Simulation summary

Calculations on W$_2$C (space group P$\bar{3}$1m) (for T = 300 K) with r2SCAN meta-GGA yield a third-order anharmonic force in classically sampled thermal configurations as a percent of the harmonic force of 13, a percentage contribution of four-phonon processes to the scattering of heat-carrying phonons of 8 and a wave-like tunneling share of κ$_L$ in percent of 1.
Calculations on La3InS6 (space group Cmc21) with r2SCAN meta-GGA yield a powder SHG coefficient of 5.64 pm/V, a d$_{max}$ for E(2ω) ∥ E(ω) of 8.41 pm/V and a Miller's ratio of 0.050 pm/V.